DFT results

optB88-vdW//r2SCAN+rVV10 gives the reaction O-[C3H7Cl2Si]* + HfCl4 → O-HfCl3* + [C3H7Cl2Si]Cl* at a full inhibitor layer of trichloro(propyl)silane (bound by Si(nPr)Cl3 + H* → SiC3H7Cl2* + HCl; 2.5 per nm²), less one molecule per cell, on a-HfO₂ slab with 6.7 surface OH per nm² (supercell area of 1.19 nm²) (remark: not checked against measurements; an unconfirmed saddle; one patch of a glass that a learned potential made) an energy of the transition state with respect to the separated reactants of -0.49 eV and an activation energy from the adsorbed state of 1.31 eV.